Calculations on Se vacancy in Ag2In2TeSe3 (space group C2) (site 2b at 0 0.76 0.5) with HSE06 (remark: further charges may be stable) yield a trap level E$_t$ − E$_v$ (+2/0) of 0.30 eV and a trap depth E$_c$ − E$_t$ (+2/0) of 0.63 eV.
With r2SCAN, we obtain for the (0001) facet of CaMg$_2$Ag$_2$Sn$_2$ (space group R$\bar{3}$m) (terminated by a half-occupied layer of Ca over Sn) a direction-averaged surface stress (tensile positive) of -0.2 N/m.